DFT results

Compound	Symmetry	Functional	Result
La₂CrNiO₆	#148	PBEsol+SOC	magnetic moment 0.4 μB per atom
PtSnSb	#31	r2SCAN	density 10.24 g/cm³; mean distance to the nearest neighbour 2.672 Å; lattice constant a 3.813 Å; lattice constant b 5.509 Å; lattice constant c 6.726 Å; mean distance from the Pt site to its 6 nearest neighbours 2.683 Å